First-principles data

crystal & space group & case & functional & remark & result & observed \\
\hline
LaAg2Sb2 & P4/nmm & (110) surface & r2SCAN+rVV10 & - & vacuum work function 3.8 eV & - \\
Y2In3 & Fdd2, No. 43 & - & anisotropic Eliashberg theory in r2SCAN & - & Tc (anisotropic Eliashberg, r2SCAN, any SOC correction included) 0.4 K & - \\
Zr4Ga5 & I4/mmm, No. 139 & (112) surface & r²SCAN & - & specific surface energy 1.7 J m⁻² & - \\
Na2TlCl3 & Pmc2_1, No. 26 & element: Cl, site: Cl2 & BSE on r2SCAN & - & BSE core-exciton binding energy of the first Cl K-edge peak 0.5 eV; linear dichroism in Cl K-edge XAS 0.09 Mb & - \\
Ti5Rh6Cu & Immm, No. 71 & - & r²SCAN & - & V/N 14 Å3/atom & - \\
BaSrZn & P4/nmm, No. 129 & - & vdW-DF-cx & - & V/N 38 Å3/atom & - \\
Al4SnSb2Te & I-42m, No. 121 & - & r2SCAN+rVV10 & - & G-modulus 29 GPa; elastic modulus (E) 74 GPa & - \\
LaTiNbO6 & P312 & - & r²SCAN & - & ΔHf -3.4 eV per atom & - \\
NaLi2ErI6 & C2 & - & HSE06 & 4f levels left out & theoretical Eg 4.3 eV & - \\
Sc5SbTe4 & R-3m, No. 166 & gap: HSE06 & r2SCAN+rVV10, with independent particles & - & film thickness required to reach an optical density of 3 at 193 nm 51 nm; optical constant n of the film at a wavelength of 193 nm 1.91; imaginary part of the film's refractive index at 193 nm 2.09 & - \\
RbNa2HoI6 & C2 & - & r2SCAN+rVV10 & 4f moments left out & magnetic moment per atom 0.0 μB/atom & - \\
antimony sulfide & P2_1/c, No. 14 & - & HSE06+D3 & - & ΔHf -0.3 eV per atom & Sb2S3 (Pnma): formation enthalpy -36 kcal/mol (298 K) \\